The band of the bend of NH bonded to two Si (mixed with the antisymmetric Si-N stretch of NH bonded to two Si; the 2nd highest in wavenumber of 3 such; one mode per cell) at the reacting site before the step N-HfCl3* + NH3 → N-HfCl2(NH2)* + HCl (earlier: HfCl4 binds at N-H and loses Cl as HCl) on β-Si3N4(0001) with 6.0 NH2 and 6.0 NH per nm² (1.5 nm² cell) was studied in r2SCAN+rVV10 (remark: such values missed their lab check in r2SCAN+rVV10), where its harmonic frequency equals 1170 cm^-1 and its harmonic wavenumber with deuterium substituted for hydrogen equals 1013 cm^-1.

the transition state of fluorine in-diffusion at the Al–Ru-terminated RuAl(110) surface (5.3 F/nm² (4/cell), weakest-bound adatom, surface ↔ subsurface (≤ 2.15 Å deep), most stable site of each, rest on the surface) was studied in rev-vdW-DF2, where its magnitude of the largest host-atom displacement from all F in the simulation cell equals 0.68 angstrom and its F-induced host strain energy (supercell total for all F atoms) equals 3.05 eV.

Within optB88-vdW//rev-vdW-DF2, Mo(CH2CHCH2)4 adsorbed on CO-precovered Mo(110) with 9.1 CO per nm² (supercell area of 1.75 nm²) (remark: the same calculation in rev-vdW-DF2 missed its lab check on clean surfaces; includes a transfer of charge that depends on the cell, and is probably overstated) is found to have an adsorbate binding energy (negative = attractive) of -1.13 eV.

HfO2 in the polar orthorhombic Pca2_1 structure with N substituted on 3.12% and H on 3.12% of the anion sites (σ = 0, Hf32O60N2H2 simulation cell, monodomain, direction 1 = longest axis, direction 3 = +P defined from the fluorite structure) was studied in r2SCAN+rVV10 (remark: not checked against measurements), where its piezoelectric coefficient e33 equals -1.08 C/m², its piezoelectric coefficient e31 equals -1.42 C/m², its piezoelectric coefficient e32 equals -1.35 C/m², its piezoelectric coefficient e15 equals -0.23 C/m² and its piezoelectric coefficient e24 equals 0.56 C/m².

Within PBEsol ΔSCF on r2SCAN+rVV10 geometries, a C atom (bonded to H and 2 N; C-N 1.31 to 1.36 Å) of intact adsorbed 1,2,4-triazole on amorphous SiO2 with 4.1 F atoms/nm² (coverage 0.69 × 10¹⁴ cm⁻²) (remark: its lab check passed, but had no case like this; one small patch, and a learned potential made the glass; the surface is metastable, as it has a lower form) is found to have a C 1s binding energy (referenced to the vacuum level of the adsorbate-free surface, calibrated to one measured line) of 293.13 eV.

the reaction Cu(hfac)(vtms)(g) + 3/2 (CH3)3CNH2(g) → Cu(s) + 1/2 Hhfac(g) + vtms(g) + 3/2 CH3C(CH2)CH3(g) + 3/2 HCN(g) + CO(g) + 3 HF(g) (Hhfac: hexafluoroacetylacetone (enol), hfac: hexafluoroacetylacetonate, vtms: vinyltrimethylsilane, SiC5H12) was studied in r2SCAN+rVV10//rev-vdW-DF2 (remark: this method missed its lab check, putting depositions too far uphill), where its reaction energy (electronic) equals 4.33 eV, its thermodynamic driving force as ΔG of reaction at 200 °C, each gas at 1 bar equals -0.81 eV, its thermodynamic driving force as ΔG of reaction at 300 °C, each gas at 1 bar equals -1.77 eV and its thermodynamic driving force as ΔG of reaction at 400 °C, each gas at 1 bar equals -2.73 eV.

Within DD-PBE0 on HSE06 geometries, a substitutional beryllium impurity at the silicon site paired with a substitutional sulfur impurity at the carbon site in 4H-SiC (4H polytype, charge +1, spin 1/2, on the hexagonal site of Si and the quasi-cubic site of C, about C1 symmetry, nucleus: Si with 4 C at 1.87 to 1.90 Å, 1.87 Å from the atom with the most spin) is found to have a spin-up minus spin-down electron count in the atom's Voronoi cell of 0.007 electrons.

An ordered monolayer of the alkyne C6H10 (R-C≡CH → RCC* + ½ H2, R = butyl) on unmodified aluminum (111) (3.63 molecules/nm², 1 per cell) was studied in rev-vdW-DF2 (remark: this kind of calculation missed its lab check; such tilts were far too large), where its θ_tilt of the chains (vs surface normal) equals 59 °.

Within r2SCAN+rVV10, one Br atom on free-standing graphene with a C6-ring vacancy (at its landing site) is found to have a distance to the membrane center plane of 0.00 angstrom, a net atomic charge of Br from Bader analysis of 0.29 e, a PAW-sphere magnetic moment of Br of 0.01 μB, a distance d(Br–C) from the guest Br to the sheet's closest C of 1.91 angstrom, a maximal single-atom displacement in the host sheet of 0.12 angstrom and a total magnetic moment μ_tot (spin contribution) of 1 μB.

Within r2SCAN, an O atom (bonded to 3 Ga and 1 Zn; 3.99 Å from the defect) at an O vacancy holding two H (charge +2; as one H on metal and a hydroxyl; the missing O was bonded to 2 Ga and 1 Zn; nearest metals Ga at 1.8 Å, Ga at 2.1 Å, Zn at 2.5 Å, Ga at 2.9 Å and Ga at 3.1 Å) in amorphous gallium zinc oxide with an atomic Ga:Zn ratio of 5:1 (remark: not checked against measurements; a learned potential made the glass; without the cell's charged background, about 0.2 eV higher per unit of positive charge; with the core hole its sign may differ) is found to have an initial-state O 1s core-level binding energy shift relative to the O average in the defect-free film of 0.90 eV and an initial-state oxygen 1s core-electron binding energy minus that of the same atom without the defect of 0.28 eV.

Within optB88-vdW//rev-vdW-DF2, the reaction Al(CH3)2Cl* → Al(CH3)2* + Cl* on Al/Ir-terminated IrAl(110) precovered with 2.9 CH2CHCH2 per nm² (1.02 nm² cell) (remark: the same calculation in rev-vdW-DF2 missed its lab check on clean surfaces' barriers; the layer rearranges into a higher form than its reference, and a lower one may exist) is found to have an activation energy from the adsorbed reactant of 1.23 eV and an Ea,app (from the gas-phase reactant) of -0.50 eV.

An O atom (bonded to 1 In and 3 Zn; 2.91 Å from the defect) at an O vacancy holding one H (charge +1; as H on metal; the missing O was bonded to 3 In and 1 Zn; nearest metals In at 2.0 Å, Zn at 2.3 Å, In at 2.4 Å, In at 2.5 Å and Zn at 2.8 Å) in amorphous In-Ga-Zn oxide (In:Ga:Zn = 2:1:3) was studied in HSE06 on r2SCAN geometries (remark: such values missed their lab check; a learned potential made the glass), where its electric quadrupole coupling constant C_Q of the O-17 nucleus equals 2.87 MHz.